Calculated properties

Crystal, Space group, System, Method, Remark, Result, measured
GaBNAs, P3m1, -, MACE-MPA-0 (machine-learned potential), -, elastic modulus C44 39.76 GPa, -
NaBr, #225, in the unit cell of AgBr, DFT (PBEsol), -, elastic modulus C44 9.81 GPa; Poisson's ratio from the Hill-averaged bulk and shear moduli 0.309; polycrystalline P-wave velocity 4.035 km s⁻¹; polycrystalline transverse sound velocity 2.120 km s⁻¹; Debye characteristic temperature from elastic data 248.4 K, "unstrained NaBr (Fm-3m): C44 = 9.9 GPa (295 K), longitudinal speed of sound = 3.33 km/s (298 K), Debye temperature = 225 K (measured at about half the Debye temperature); unstrained NaBr (cubic, Fm-3m): Poisson's ratio = 0.26 (polycrystal, 293 K); unstrained NaBr (rock salt, Fm-3m): transverse speed of sound = 1.912 km/s (300 K, Hill average of single-crystal elastic constants, ultrasonic pulse)"
Sn3SSe2, #164, in the unit cell of Pb3SSe2, DFT (PBEsol), doubtful, elastic modulus C44 38.28 GPa; Poisson's ratio from the Hill-averaged bulk and shear moduli 0.219; polycrystalline P-wave velocity 3.777 km s⁻¹; polycrystalline transverse sound velocity 2.265 km s⁻¹; Debye characteristic temperature from elastic data 247.3 K, -
ordered Ta1.5Nb1.5VN4, #156, -, MACE-MPA-0 (machine-learned potential), -, elastic modulus C44 65.72 GPa; Poisson's ratio from the Hill-averaged bulk and shear moduli 0.330; polycrystalline P-wave velocity 6.874 km s⁻¹; polycrystalline transverse sound velocity 3.461 km s⁻¹; Debye characteristic temperature from elastic data 528.4 K, -